Calculated properties

Crystal  Theory  Remark  Result
a-Si$_{25.6}$Ba$_{12.1}$Mg$_{5.6}$O$_{32.3}$N$_{24.4}$  r2SCAN  a learned potential made the glass  static dielectric constant 11.0
a-Y$_{24.7}$Zr$_{12.7}$O$_{62.5}$  r2SCAN+rVV10  a learned potential made the glass  mass per unit volume 5.305 g/cc; Young's modulus 121 GPa; average coordination number of the cations 6.35; average bond length 2.236 Å; formation energy -3.79 eV atom⁻¹
a-Si$_{29.2}$Ca$_{7.3}$O$_{59}$N$_{4.4}$  r2SCAN+rVV10  a learned potential made the glass  mass per unit volume 2.551 g/cc; Young's modulus 75.6 GPa; average coordination number of the cations 4.42; average bond length 1.857 Å; formation energy -2.88 eV atom⁻¹
amorphous La50Al38Si7Ti5 oxide  r2SCAN  a learned potential made the glass  formation energy -3.422 eV atom⁻¹